crystal; symmetry; system; method; remark; result
gas-phase reaction TaBr5 + SiH4 → TaHBr4 + SiH3Br; -; -; r2SCAN-D4//PBE0-D3(BJ); not checked against measurements; one-step activation enthalpy at 298 K relative to the separated reactants 70.0 kJ/mol
Si0.5Ge0.5(100)-(2×1), with one F on each dimer atom; -; etch step (*Si)2(*SiF)GeF + F(g) → (*Si)(*SiF)GeF2 + *Si• (F• breaking the Ge-Si back bond, from the Ge side), at a site where one Ge atom starts bonded to F at 1.74, Si at 2.40, Si at 2.41, Si at 2.46 Å, 1.22 nm² cell; r2SCAN+rVV10; "its electronic state is in doubt; one random arrangement of the alloy"; ΔZPE of reaction (separated reactants → product) 0.04 eV
otherwise clean GaAs(110); -; "reaction AsH2* → AsH* + H* (decomposition of an adsorbed fragment; the group's H moves to a surface As atom that is three or more bonds from its site, and its As atom bonds to a surface As atom that is three or more bonds from its site) at two bonded surface atoms (Ga-AsH2 and As-H), 1.35 nm² cell"; transition-state theory on RPBE//r2SCAN+rVV10; "r2SCAN+rVV10 missed its lab check on barriers; a lower path may exist"; "base-10 logarithm of the barrier-crossing rate constant in s⁻¹ at 400 °C 1.2; base-10 logarithm of the barrier-crossing rate constant in s⁻¹ at 550 °C 3.3; base-10 logarithm of the barrier-crossing rate constant in s⁻¹ at 700 °C 4.8"
elementary step CHNH* → CH* + NH* over the Si termination of C49-TiSi2(021) indexed with a < c < b; -; -; harmonic transition-state theory on optB88-vdW//rev-vdW-DF2; the same calculation in rev-vdW-DF2 missed its lab check on barriers; "base-10 logarithm of the forward reaction rate constant in s⁻¹ at 200 °C 6.9; base-10 logarithm of the forward reaction rate constant in s⁻¹ at 300 °C 8.0; base-10 logarithm of the forward reaction rate constant in s⁻¹ at 400 °C 8.7; log10 of the backward rate constant in site⁻¹ s⁻¹ at 300 °C and unit coverages -3.5"
amorphous SiO2 with 4.1 OH per nm²; -; "reaction O-H* + HfCl4 → O-HfCl3* + HCl at a full inhibitor layer of tris(dimethylamino)(methyl)silane (bound by SiMe(NMe2)3 + H* → SiC5H15N2* + C2H7N; 1.4 per nm²), 1.45 nm² cell, gas at 10 Pa"; transition-state theory on rev-vdW-DF2//r2SCAN+rVV10; "not checked against measurements; one patch of a glass that a learned potential made; the slab has a lower form; with estimated vibrations"; "Arrhenius activation energy of the reaction from the adsorbed state at 250 °C 0.73 eV; log10 k_fwd (k_fwd in s⁻¹, adsorbed reactant) at 250 °C 6.1; lg of the reactive collision probability at the surface at 250 °C -5.6"
pristine NiAl(110); -; "C atom (bonded to H, 2 C and Hf; one of 5 alike) of intact adsorbed HfCp(NMe2)3, adsorbed at a surface density of 1.08 × 10¹⁴ per cm²"; r2SCAN on r2SCAN+rVV10 geometries; "the hole is probably overscreened in this small cell; a charge-transfer final state, so the main line may lie higher"; "Bader charge on core-ionised C, counting the hole's positive charge -1.31 e; core-hole-induced increase in the adsorbate's Bader electron count (overestimates CT) 0.66"
an isolated pair of neutral N and Mn atoms; -; lowest electronic state found, relative to the separate atoms; scalar-relativistic CCSD(T); not checked against measurements; "pair interaction energy at an interatomic distance of 0.9 Å 31.23 eV; pair interaction energy at an interatomic distance of 1 Å 16.80 eV; pair interaction energy at an interatomic distance of 1.1 Å 8.396 eV; pair interaction energy at an interatomic distance of 1.2 Å 3.476 eV; pair interaction energy at an interatomic distance of 1.3 Å 0.748 eV; pair interaction energy at an interatomic distance of 1.4 Å -0.468 eV"
WSi2; I4/mmm; isolated 1.19 nm thick (101) slab, [010] transport at 300 K, 12 atomic layers, two Si-terminated surfaces with an as-cut outer Si–W interlayer distance of 0.99 Å; r2SCAN; not checked against measurements; "width-normalised Sharvin conductance GSh/W 8.25 G₀/nm; Sharvin conductance per unit area 0.538 ×10¹⁵ S/m²; (G_bal/A)/(G_bal/A)_bulk 4.18; σ/σ_bulk (same constant τ) 2.32"
elementary step *SiH4 + *Cl → *SiH3 + *HCl on the Si-terminated RhSi(011) surface (MnP structure, b < a < c); -; -; rev-vdW-DF2; not checked against measurements; energy of reaction with all species adsorbed separately 0.30 eV
a-InGaZnO4 model prepared by cooling at 270 K/ps; -; "In atom (bonded to 6 O; 2.70 Å from the defect) at interstitial H (charge +1; as a hydroxyl; nearest metals In at 2.5 Å, Zn at 2.5 Å, Zn at 2.7 Å, Zn at 2.7 Å and In at 2.7 Å)"; LAK on r2SCAN geometries; "such values missed their lab check, which had only other elements; a learned potential made the glass"; ¹¹⁵In quadrupolar coupling constant C_Q -196 MHz
LaOs2Si2; I4/mmm; -; PBEsol; not checked against measurements; "electron-phonon coupling parameter 0.287; transport e-ph coupling strength in the a direction, λtr,a 0.298; transport electron-phonon coupling constant λtr along c 0.304; logarithmic mean phonon energy, ω_log 16.9 meV"
V_O defect in amorphous Ga-Zn oxide, Ga/Zn = 1/2; -; mean across samples; r2SCAN + transition-state theory; "a learned potential made the glass; not checked against measurements"; diffusion activation energy of the defect (charge state +2, 100–400 °C) 1.45 eV
aluminum vacancy at the aluminum-terminated (101) face of Al3Ta in the D022 structure; -; lowest-energy termination, no surface reconstruction; r2SCAN; "this method missed its lab check on pure metals' adatoms; this ideal face wouldn't be stable in equilibrium"; "migration energy Em for motion along [010] 0.79 eV; Arrhenius activation energy for diffusion (formation + migration) in direction [010], stoichiometric material at 300 °C 1.06 eV; Em (⊥ [010]) 1.03 eV; ΔEf + ΔEm for diffusive transport perpendicular to [010], stoichiometric crystal at 300 °C 1.30 eV"
the gas-phase ion-pair formation e⁻ + RuOCl2 → RuCl2⁺ + O⁻ + e⁻; -; -; B2GP-PLYP-D3(BJ)//ωB97X-D3(BJ); "not checked against measurements; a ground state's spin is unsure"; 0 K thermochemical threshold energy 12.97 eV
bare Ir(111); -; "surface Ir atom (bonded to H and 9 Ir; 0.1 Å above the adsorbate-free surface's top heavy atom) beside the adsorbed product of the step GeH4 → GeH3* + H*, coverage 0.98 per nm²"; r2SCAN on r2SCAN+rVV10 geometries; the product may have lower forms; "ground-state QTAIM charge of Ir -0.03 e; Bader charge on core-ionised Ir, counting the hole's positive charge -0.21 e"
an O vacancy with 2 N in place of 2 O beside it near the interface of amorphous SiO2 on amorphous InGaZnO4 (model 2); -; 6.6 Å into the amorphous InGaZnO4 from interface 1; HISS; "one site in one model; a metastable level in HSE06; the same calculation in HSE06 missed its lab check"; (+1/0) charge transition level above the VBM of amorphous InGaZnO4 1.79 eV